Computed values

With MACE-MPA-0 (machine-learned potential), we obtain for Ba3HfZr2O9 in P-3m1, no. 164 a lowest zone-center optical phonon frequency (negative if imaginary) of 82.45 cm⁻¹.
With PET-MAD-S 1.6 (machine-learned potential), we obtain for V2Ru3Ir3 in P-6m2, no. 187 a formation energy from the elements of -0.40 eV/atom.
With PET-OMAD-S (machine-learned potential), we obtain for ordered AlP0.6Sb0.4 in Imm2, no. 44 a volume per atom of 23.5 A^3/atom.
With PET-MAD-S 1.6 (machine-learned potential), we obtain for Cd3SeTe2 in Pmm2 a volume per atom of 33.0 A^3/atom.